Calculated properties

Crystal; Symmetry; Case; Functional; Calculated band gap E_g [eV]; measured
Bi2WO6; Aea2; -; LDA; 2.1; -
CaAuAs; P63mc; on the lattice of CaAuSb; WC; 0.0; -
AuCuAl2O4; #187; at 4 GPa; HSE06; 2.3; -
rock salt zinc oxide; #225; +1% uniaxial strain along [001], other dimensions held; HSE06; 2.6; unstrained ZnO (P63mc): band gap = 3.3 eV (298 K)
SrPAs; Cmcm; -; optB86b-vdW; 0.0; -
MgGaAlSeSTe2; #1; -; HSE06; 2.6; -
In2S3; Cm; -; RS-DDH; 2.0; In2S3 (β, I41/amd): band gap = 2.0 eV (direct)
titanium orthosilicate (TiSiO4); #82; +1.5% biaxial strain in the (001) plane; HSE12s; 6.2; -